Crystal	Space group	Functional	Remark	Result
Nb2BAs	No. 194	r2SCAN	metallic, and in good metals electrons carry most of the heat	electronic thermal conductivity κ_e at room temperature estimated using the Wiedemann-Franz law 23 W/m-K; K/G 1.53; longitudinal wave speed c_L 7.00 km s⁻¹; transverse wave speed c_T 4.14 km s⁻¹; mean acoustic wave velocity 4.58 km s⁻¹; Debye temperature θ_D 554 K; κ_ph,min 1.4 W/m-K
Ti3Mo2Al	P4/mmm	r2SCAN	metallic, and in good metals electrons carry most of the heat	electronic thermal conductivity κ_e at room temperature estimated using the Wiedemann-Franz law 25 W/m-K; K/G 4.03; longitudinal wave speed c_L 5.67 km s⁻¹; transverse wave speed c_T 2.45 km s⁻¹; mean acoustic wave velocity 2.77 km s⁻¹; Debye temperature θ_D 327 K; κ_ph,min 0.93 W/m-K
D023-Ga3Zr	-	r2SCAN	metallic, and in good metals electrons carry most of the heat	electronic thermal conductivity κ_e at room temperature estimated using the Wiedemann-Franz law 58 W/m-K; K/G 1.41; longitudinal wave speed c_L 5.35 km s⁻¹; transverse wave speed c_T 3.23 km s⁻¹; mean acoustic wave velocity 3.57 km s⁻¹; Debye temperature θ_D 413 K; κ_ph,min 0.99 W/m-K
Pt2PdCr	No. 123	r2SCAN	metallic, and in good metals electrons carry most of the heat	Wiedemann–Franz estimate of the electron thermal conductivity in PBEsol at room temperature 43 W/m-K; K/G 2.64; longitudinal wave speed c_L 4.53 km s⁻¹; transverse wave speed c_T 2.27 km s⁻¹; mean acoustic wave velocity 2.55 km s⁻¹; Debye temperature θ_D 309 K; κ_ph,min 0.84 W/m-K
RuMg3Sc2	No. 123	r2SCAN	metallic, and in good metals electrons carry most of the heat	Wiedemann–Franz estimate of the electron thermal conductivity in PBEsol at room temperature 76 W/m-K; K/G 1.63; longitudinal wave speed c_L 5.60 km s⁻¹; transverse wave speed c_T 3.25 km s⁻¹; mean acoustic wave velocity 3.61 km s⁻¹; Debye temperature θ_D 390 K; κ_ph,min 0.89 W/m-K
IrMo3Ti4	No. 47	r2SCAN	metallic, and in good metals electrons carry most of the heat	electronic thermal conductivity κ_e at room temperature estimated using the Wiedemann-Franz law 26 W/m-K; K/G 4.35; longitudinal wave speed c_L 5.34 km s⁻¹; transverse wave speed c_T 2.24 km s⁻¹; mean acoustic wave velocity 2.53 km s⁻¹; Debye temperature θ_D 303 K; κ_ph,min 0.88 W/m-K
Al2Mn	No. 63	r2SCAN	metallic, and in good metals electrons carry most of the heat	Wiedemann–Franz estimate of the electron thermal conductivity in PBEsol at room temperature 16 W/m-K; K/G 1.22; longitudinal wave speed c_L 7.06 km s⁻¹; transverse wave speed c_T 4.42 km s⁻¹; mean acoustic wave velocity 4.87 km s⁻¹; Debye temperature θ_D 600 K; κ_ph,min 1.5 W/m-K
Ni2SmP2	No. 139	r2SCAN	metallic, and in good metals electrons carry most of the heat	electronic thermal conductivity κ_e at room temperature estimated using the Wiedemann-Franz law 42 W/m-K; K/G 1.64; longitudinal wave speed c_L 5.96 km s⁻¹; transverse wave speed c_T 3.46 km s⁻¹; mean acoustic wave velocity 3.84 km s⁻¹; Debye temperature θ_D 470 K; κ_ph,min 1.2 W/m-K
Al7Ag2Y3	No. 166	r2SCAN	metallic, and in good metals electrons carry most of the heat	electronic thermal conductivity κ_e at room temperature estimated using the Wiedemann-Franz law 35 W/m-K; K/G 1.46; longitudinal wave speed c_L 6.05 km s⁻¹; transverse wave speed c_T 3.62 km s⁻¹; mean acoustic wave velocity 4.01 km s⁻¹; Debye temperature θ_D 444 K; κ_ph,min 1.0 W/m-K
L10 MnGa	P4/mmm	r2SCAN	metallic, and in good metals electrons carry most of the heat	Wiedemann–Franz estimate of the electron thermal conductivity in PBEsol at room temperature 37 W/m-K; K/G 1.46; longitudinal wave speed c_L 5.12 km s⁻¹; transverse wave speed c_T 3.06 km s⁻¹; mean acoustic wave velocity 3.39 km s⁻¹; Debye temperature θ_D 417 K; κ_ph,min 1.1 W/m-K
TiVAl6	P4/mmm	r2SCAN	metallic, and in good metals electrons carry most of the heat	electronic thermal conductivity κ_e at room temperature estimated using the Wiedemann-Franz law 38 W/m-K; K/G 1.17; longitudinal wave speed c_L 8.57 km s⁻¹; transverse wave speed c_T 5.42 km s⁻¹; mean acoustic wave velocity 5.96 km s⁻¹; Debye temperature θ_D 719 K; κ_ph,min 1.8 W/m-K
CoCaSi	No. 129	r2SCAN+rVV10	metallic, and in good metals electrons carry most of the heat	κ_e at room temperature (Wiedemann–Franz, r2SCAN) 36 W/m-K; K/G 1.17; longitudinal wave speed c_L 5.18 km s⁻¹; transverse wave speed c_T 3.28 km s⁻¹; mean acoustic wave velocity 3.60 km s⁻¹; Debye temperature θ_D 404 K; κ_ph,min 0.92 W/m-K
La2SbSe	No. 123	r2SCAN+rVV10	metallic, and in good metals electrons carry most of the heat	κ_e at room temperature (Wiedemann–Franz, r2SCAN) 28 W/m-K; K/G 1.79; longitudinal wave speed c_L 4.24 km s⁻¹; transverse wave speed c_T 2.40 km s⁻¹; mean acoustic wave velocity 2.67 km s⁻¹; Debye temperature θ_D 251 K; κ_ph,min 0.50 W/m-K
Mo5GeB2	I4/mcm	r2SCAN	metallic, and in good metals electrons carry most of the heat	electronic thermal conductivity κ_e at room temperature estimated using the Wiedemann-Franz law 18 W/m-K; K/G 2.01; longitudinal wave speed c_L 6.98 km s⁻¹; transverse wave speed c_T 3.81 km s⁻¹; mean acoustic wave velocity 4.25 km s⁻¹; Debye temperature θ_D 540 K; κ_ph,min 1.5 W/m-K